Computed values

Crystal; Space group; Case; Functional; Remark; Mean electron effective mass [m_e]
ordered In0.25Ga0.5Al0.25As; I-4, #82; -; LDA; -; 0.04
C8H4Cl2N2; C2/c, #15; under 4 GPa; r2SCAN+D3(BJ); -; 2.58
ordered Cs0.5K0.5Te0.5Se0.5; P3m1, #156; with the lattice vectors of CsRbTeSe; r2SCAN; -; 0.34
Li4BaAs2; R-3m, #166; -; PBEsol; -; 0.39
AgGaTe2; I-42d; -1% uniaxial strain along [110]; PBEsol; doubtful: the gap is so narrow that the bands may be inverted; 0.04
HfZrSeO5; Pm, #6; [010] axis strained uniaxially by -1.5%; rev-vdW-DF2; -; 0.54
Al3Ga3S6TeSe2; Cm; -; LDA; -; 0.22
CsHgNO3Cl2; P63/mmc; -; mTASK; -; 2.07